Computed values

We ran PBE0-D3(BJ)/SMD//B3LYP-D4 on the aqueous cleavage of the Si-O bond of Si(OSi(OH)3)2F-OSi(OH)3 (a cluster model of SiO2) by HF with H3O⁺ (with 3 extra water molecules treated explicitly, 1 mol L⁻¹ preassembled etchant, via an associative pathway) (remark: this method missed its lab check; in ωB97M-V/SMD it lies below a neighboring minimum, so is no barrier from that side) and found that its ΔG(TS2, Si–O cleavage + H transfer) vs. separated reactants at 25 °C is 52.8 kJ/mol. We ran r2SCAN on S on O's site in monoclinic ZrO2 in P21/c (on the O site with 3 Zr neighbours at a mean 2.09 Å, net spin 0 μB at charge +6 and 1 μB at charge +5, in a metastable form at charge +5) (remark: it has rearranged away from the named sites; one charge is never the lowest (negative U); an unsure charge correction; the host also self-traps holes; such barriers missed their lab check, and real ones can be far lower) and found that its classical hole capture barrier at charge +5 from the configuration coordinate diagram is 1.56 eV. We ran transition-state theory on optB88-vdW//r2SCAN+rVV10 on tetrakis(dimethylamido)hafnium adsorbed on a full inhibitor layer of (dimethylamino)trimethylsilane (bound by SiMe3(NMe2) → SiC5H14N* + ½ H2; 2.0 per nm²), less one molecule per cell, on clean (0001) surface of cobalt (1.47 nm² surface unit cell, gas-phase pressure of 10 Pa) (remark: not checked against measurements; with estimated vibrations) and found that its log10 θ<sub>mol</sub>,eq (fractional, non-reactive) at 250 °C is -2.9. We ran transition-state theory on r2SCAN+rVV10 on the reaction O-[C3H9Si]* + Hf(NMe2)4 → O-Hf(NMe2)3* + [C3H9Si]NMe2 (Hf(NMe2)4 = tetrakis(dimethylamido)hafnium) at a full inhibitor layer of (dimethylamino)trimethylsilane (bound by SiMe3(NMe2) + H* → SiC3H9* + C2H7N; 2.7 per nm²), less one molecule per cell, on amorphous WO<sub>3</sub> with an OH density of 4.1 nm⁻², as a model of native W oxide (1.46 nm² surface unit cell, gas-phase pressure of 10 Pa) (remark: not checked against measurements; from a constrained structure, not a true saddle; one patch of a glass that a learned potential made; the constraint may raise the top; with estimated vibrations) and found that its log10 of the site-normalised net rate (s⁻¹) at 150 °C, parallel reactions not considered is -25.8, its log10 of the site-normalised net rate (s⁻¹) at 250 °C, parallel reactions not considered is -21.9 and its log10 of the site-normalised net rate (s⁻¹) at 350 °C, parallel reactions not considered is -19.3. When the As–Br pair (neutral atoms, isolated) (lowest potential curve found, separated-atom asymptote set to zero) is calculated with scalar-relativistic Hartree-Fock (remark: not checked against measurements), the interaction energy at a separation of 1.2 Å is 60.93 eV, the interaction energy at a separation of 1.3 Å is 40.19 eV, the interaction energy at a separation of 1.4 Å is 26.02 eV, the interaction energy at a separation of 1.5 Å is 16.37 eV, the interaction energy at a separation of 1.6 Å is 9.871 eV and the interaction energy at a separation of 1.8 Å is 2.702 eV. We ran r2SCAN+rVV10 on one N2 molecule on free-standing pristine hexagonal bilayer SiO2 (in its well within the opening) and found that its theoretical zone-center energy gap in a periodic sheet of 84 atoms is 5.16 eV. When a substitutional lead impurity at the carbon site in 4H-silicon carbide (lattice site of multiplicity 2 and Wyckoff letter b, bonded to 4 Si, bond lengths averaging 1.88 Å) is calculated with DD-RSH-CAM, the r<sub>min</sub>(Pb–Si), charge state q = 0 is 2.32 angstrom and the Δr(Pb) from the lattice site, q = 0 is 0.01 angstrom. We ran r2SCAN+rVV10 on the short-circuited TiB<sub>2</sub>/wz-Al<sub>0.75</sub>Sc<sub>0.25</sub>N/TiB<sub>2</sub> heterostructure (Ti-terminated electrodes, all layers (0001)-oriented) (single-domain ordered alloy film of 8 cation planes, less abundant cation in zigzag chains, atomically sharp contacts to AlB<sub>2</sub>-type TiB<sub>2</sub> strained to the film) (remark: not checked against measurements; the electrode is strained by up to 6.8%) and found that its through-thickness electric field in the film (positive along P, negative against it) is 2.7 MV/cm. When hexagonal layered AlN with the atomic layers fixed flat (coherent with the wurtzite (0001) plane under +1% biaxial strain) is calculated with HSE06 on r2SCAN+rVV10 geometries (remark: not checked against measurements), the E<sub>VBM</sub> − E<sub>VBM</sub>(wurtzite film), aligned at the anions is 1.37 eV and the conduction band minimum relative to that of the wurtzite film, aligned at the anions is 0.93 eV. When the aqueous equilibrium [Zn(H2O)6]²⁺ + C4H5NO4²⁻ ⇌ [Zn(C4H5NO4)(H2O)3] + 3 H2O (ligand, in any protonation state: L-aspartate) is calculated with PBE0-D3(BJ)/SMD//B3LYP-D4 with 12 explicit outer waters (remark: the same calculation in ωB97M-V/SMD missed its lab check; the method's mean absolute error on like measurements is 2.2 log units), the log10 of the complex formation constant at 25 °C is 11.9. We ran r2SCAN+rVV10 on AlMe2(OiPr) adsorbed on bare Mo(110) (coverage 0.89 per nm², intact) (remark: at best metastable, as a reacted form is lower in r2SCAN+rVV10) and found that its length of the shortest adsorbate-to-surface Al-Mo bond is 2.66 angstrom, its length of the shortest adsorbate-to-surface C-Mo bond is 2.42 angstrom, its length of the shortest adsorbate-to-surface O-Mo bond is 2.22 angstrom, its length of the shortest adsorbate-to-surface H-Mo bond is 2.15 angstrom, its largest change in d(Al–O) from the free to the adsorbed molecule is 0.188 angstrom and its largest change in d(Al–C) from the free to the adsorbed molecule is 0.133 angstrom. When the reaction Mo(PhEt)2 → C16H19Mo* + H* (by C-H scission, on the surface's metal atoms; Mo(PhEt)2 = bis(ethylbenzene)molybdenum) at a full inhibitor layer of ethanol (bound by EtOH → C2H5O* + ½ H2; 6.7 per nm²) on bare TiN(100) surface (1.78 nm² surface unit cell, gas-phase pressure of 10 Pa) is calculated with transition-state theory on r2SCAN+rVV10 (remark: not checked against measurements; assumes that the H is carried off; its electronic state is in doubt; no saddle was found; other bonds change too; the products lie above the transition state; with estimated vibrations), the log10 of the site-normalised net rate (s⁻¹) at 150 °C, parallel reactions not considered is -21.5, the log10 of the site-normalised net rate (s⁻¹) at 250 °C, parallel reactions not considered is -17.6 and the log10 of the site-normalised net rate (s⁻¹) at 350 °C, parallel reactions not considered is -14.9.